First-principles data

When C6H6N4S4 (C2/c) is calculated with r2SCAN+rVV10, the hole mass (at 2° from the normal to the ab plane) is 4.5 m_e, the hole mass (along b) is 11 m_e and the hole mass (at 2° from a) is 44 m_e.
When K$_3$TlLa$_2$O$_6$ (C2/m, #12) is calculated with r2SCAN, the field gradient Vzz (Tl) is 7.69 ×10²¹ V/m², the field gradient's asymmetry (Tl) is 0.16, the field gradient Vzz (La) is 16.1 ×10²¹ V/m², the field gradient's asymmetry (La) is 0.01, the quadrupole coupling size (La) is 80.0 MHz and the highest NQR line (La) is 17.1 MHz.
We ran r2SCAN+rVV10 on Rb2AgCrS4 (Fddd) and found that its energy of formation is -0.90 eV per atom.
When La$_3$Ag$_2$Zn$_2$ (Immm, #71) is calculated with r2SCAN, the elastic constant (C11) is 51.3 GPa, the elastic constant (C12) is 32.0 GPa, the elastic constant (C13) is 36.4 GPa, the elastic constant (C22) is 98.1 GPa, the elastic constant (C23) is 38.6 GPa and the elastic constant (C33) is 72.8 GPa.